Simulation summary

When Ni2La2O5 (P42/m) is calculated with r2SCAN+U, the elastic constant (C11) is 228 GPa, the elastic constant (C12) is 109 GPa, the elastic constant (C13) is 82.2 GPa, the elastic constant (C33) is 319 GPa, the elastic constant (C44) is 49.1 GPa and the elastic constant (C66) is 71.5 GPa.